Simulation summary

| crystal | space group | theory | worst-axis ρ_0λ [×10⁻¹⁶ Ω m²] |
|---|---|---|---|
| Al7 Ba2 Cu1 | P-4m2 | r²SCAN | 37.9 |